Computed values

formula, symmetry, functional, remark, formation energy [eV/atom]
rhombohedral TaMoB2, "R-3m, no. 166", rSCAN, doubtful: it includes the strain energy of another functional's geometry, -0.51